ωB97M-V//r²SCAN+rVV10 run on Si(001)-(2×1):Cl, reaction Ge2H6(g) + Cl* → GeH3* + GeH3Cl(g) (exchange with a surface group; the two bonds swap partners) at a surface Si atom, surface cell area 2.36 nm² (remark: not checked against measurements) finished: activation energy with respect to the adsorbed reactant = 2.40 eV, relative energy of the transition state (zero = separated reactants) = 2.13 eV
RPBE//r²SCAN+rVV10 run on hydroxylated α-cristobalite SiO2(101) with 4.9 single silanols per nm², reaction OH* + CF3COOH → O2CCF3* + H2O (surface group's replacement), surface cell area 1.63 nm² (remark: not checked against measurements; a higher saddle may lie on the way; the saddle covers only a later part of the step) finished: activation energy with respect to the adsorbed reactant = 1.26 eV, relative energy of the transition state (zero = separated reactants) = 1.07 eV, reverse activation energy from the adsorbed products = 0.83 eV
rev-vdW-DF2//r²SCAN+rVV10 run on H-terminated Si0.5Ge0.5(100)-(2×1) with one H per dimer atom, etch step H2O2(g) → H2O (near the surface, with no covalent bond to it) + O (on the site's neighbour Si and a further Ge), with the surface's Si-Ge parted (the first reaction of H2O2 near the Si-Si back bond of (*Ge)(*GeH)(*Si)SiH), at a site with one Si that starts bonded to Si at 2.36, Si at 2.36, Si at 2.39 and Ge at 2.41 Å, 1.22 nm² cell (remark: r2SCAN+rVV10 missed its lab check on barriers; another bond may react more easily; one random arrangement of the alloy) finished: reaction barrier measured from the adsorbed initial state = 0.52 eV, transition state energy ETS referenced to the free reactants = 0.24 eV, activation energy of the reverse reaction = 4.18 eV, overall activation energy (maximum energy increase from any state to any subsequent state) = 0.52 eV